[PBE] Ca2ScTaO6 (space group Pmm2): softest optical mode frequency at q = 0 (negative if unstable) = 54.28 cm⁻¹, relative permittivity ε_r (electronic contribution, averaged over directions) = 4.409, long-wavelength index of refraction (isotropic average) = 2.100
[LDA+SOC] HfZrS2Se2 (space group P3m1), biaxial ε_∥ = +1.2%, (0001) plane (remark: doubtful: the gap is so narrow that the bands may be inverted): hole effective mass m_h* harmonically averaged over directions = 0.401 m₀